1. interfacial N dangling bond backed by three Ga, with F added, in Al₂SiO₅/GaN(0001), d = 1.2 Å into GaN, interface 2: N-polar GaN(0001̄)/Al₂SiO₅: HSE (remark: one site in one model; the site was built around H, so may be tight; a lower structure may be missing; the passivant doesn't stay bonded at the defect; the defect moves or rebonds away from this site; its depth differs with its charge; not checked against measurements) F binding energy, interstitial reference 5.1 Å into the GaN (positive = bound), E_F at the GaN midgap 2.97 eV, energy to release F into an interstitial site 5.1 Å into GaN, Fermi level at the GaN conduction-band minimum 2.46 eV